Calculated properties

Compound & Space group & Functional & Remark & Polycrystalline shear wave velocity [km s⁻¹] & Elastic Debye temperature θ_D [K] \\
\hline
cubic BiInAg4 & F-43m, cubic & r2SCAN & doubtful & 1.130 & 138.6 \\